{"compound": "rock-salt potassium bromide", "space_group": "Fm-3m", "system": "(001)-oriented surface, d_slab = 13.1 Å", "method": "evGW0@PBEsol", "remark": "doubtful", "spectral absorptance of the suspended film at a wavelength of 589 nm [%]": 0.000, "spectral absorptance of the suspended film at a wavelength of 193 nm [%]": 0.000}